Simulation summary

According to HSE06 hybrid DFT, CaO2 (calcium peroxide) [C2/c] has a volume of 12.4 Å³ per atom.